DFT results

- Pt(111) surface with a 1/4 ML (2×2) oxygen overlayer in fcc hollow sites, surface Pt atom (bonded to O and 9 Pt, and to Ru of the adsorbate; 1.1 Å below the adsorbate-free surface's top heavy atom) beside the adsorbed product of the step Ru(dmbd)(CO)3 → C9H9O3Ru* + H* (Ru(dmbd)(CO)3 dissociates at a C-H bond of one of the diene's methyls; dmbd = 2,3-dimethylbutadiene), adsorption density 0.94 nm⁻²: r2SCAN ΔSCF on r2SCAN+rVV10 geometries (remark: its lab check passed, but had no case like this; the program warned about the relaxation's electronic state; the product may have lower forms) Pt 4f7/2 core-level binding energy relative to EF (calibrated against one experimental peak) 71.45 eV, Pt 4f7/2 chemical shift referenced to the substrate's own Pt 4f7/2 line 0.39 eV, initial-state contribution to the substrate-referenced platinum 4f7/2 binding-energy shift 0.20 eV, ΔBE_final(Pt 4f7/2) vs. substrate peak 0.19 eV